{"compound": "ordered Cs₀.₅Rb₀.₅IO₃", "space_group": "Pm, No. 6", "method": "HSE06 hybrid DFT", "average distance from the Rb site to its 12 nearest neighbors [Å]": 3.316}